Computed values

At the r²SCAN+rVV10 shifted to the HSE06 gap level, GeNa2Te4U in P2/m shows a computed absorption edge offset above Eg of 0.41 eV, a direct-transition absorption onset at α = 10 × 10⁴ cm⁻¹ of 2.09 eV, an α at 589 nm (direct transitions only) of 10 per μm and a theoretical maximum power conversion efficiency of a 0.5 μm thick solar cell from direct absorption of 22.2 %.
At the r2SCAN level, MgCu2-type BaPt2 shows a volume-specific absorption cross-section σ_abs/V of a small sphere in H₂O (400–700 nm) of 18 μm²/μm³ and a volume-specific absorption cross-section σ_abs/V of a small sphere in H₂O (700–1350 nm) of 4.4 μm²/μm³.
At the r2SCAN level, ScTaRuIr in F-43m shows a density of states at the Fermi level of 0.64 per eV per atom.
According to r²SCAN+rVV10, Bi2La4SeTe in P2/m has a density of states at the Fermi level with spin-orbit coupling of 0.46 per eV per atom.
At the r²SCAN+U+rVV10 level, Cl8Fe2Sb in C2/m shows a T_MFA of 205 K, a Curie–Weiss temperature of 66 K, an energy span of the magnon dispersion of 39 meV and a spin-wave velocity vsw (maximum) of 7.5 km/s.
According to r2SCAN, the Zr-In compound Zr13In3 in Amm2 has a ⟨V_Bader⟩(Zr) of 21.7 Å^3 and a ⟨V_Bader⟩(In) of 27.8 Å^3.
According to r2SCAN, Mg2NbPd3 in P4/mmm has a wavelength of the dip in reflectivity of 510 nm and a dip reflectance of 51 %.
According to r2SCAN, ordered W0.8Mo0.2Cr in P4/mmm has an imaginary part of the interband dielectric function at 0.5 eV of 30, an imaginary part of the interband dielectric function at 0.75 eV of 50, an imaginary part of the interband dielectric function at 1 eV of 56, an imaginary part of the interband dielectric function at 1.25 eV of 55, an imaginary part of the interband dielectric function at 1.5 eV of 36 and an imaginary part of the interband dielectric function at 2 eV of 31.